Computed values

Formula  Symmetry  System  Functional  Remark  Result
InGaZnO4  P2/m, monoclinic  zinc antisite on the gallium site adjacent to a substitutional lithium impurity at the zinc site, Ga and Zn ordered in rows, charge -1, spin 1/2, about C1 symmetry, nucleus: O with 1 Li at 1.95 Å and 3 In at 2.12 to 2.14 Å, 2.81 Å from the atom with the most spin  r2SCAN on HSE06 geometries  -  quadrupole coupling eQVzz/h of ¹⁷O 2.75 MHz; net spin on the atom (in its Voronoi cell) 0.042 electrons
MgO  Fm-3m  Ga on Mg's site next to a vacancy of O, charge 0, spin 1/2, about C4v symmetry, nucleus: O with 6 Mg at 2.10 to 2.11 Å, 4.51 Å from the atom with the most spin, mean of 4 alike  PBEsol on HSE06 geometries  the sign means little, as η is near 1  quadrupole coupling eQVzz/h of ¹⁷O -0.20 MHz
ferroelectric orthorhombic HfO2  -  substitutional strontium impurity at the hafnium site adjacent to a substitutional strontium impurity at the hafnium site, charge 0, spin 1, about C1 symmetry, nucleus: O with 1 O at 2.07 Å, 2 Hf at 2.10 to 2.11 Å and 1 Sr at 2.32 Å, with the most spin  r2SCAN on HSE06 geometries  the electron may be partly the host's own  quadrupole coupling eQVzz/h of ¹⁷O -9.17 MHz; net spin on the atom (in its Voronoi cell) 0.579 electrons
baddeleyite (ZrO2)  -  substitutional tantalum impurity at the zirconium site adjacent to a substitutional strontium impurity at the zirconium site, charge -2, spin 1/2, about C1 symmetry, nucleus: O with 1 Ta at 1.95 Å, 1 Zr at 1.98 Å and 1 Sr at 2.29 Å, 1.95 Å from the atom with the most spin  r2SCAN on HSE06 geometries  -  quadrupole coupling eQVzz/h of ¹⁷O 2.38 MHz; net spin on the atom (in its Voronoi cell) 0.011 electrons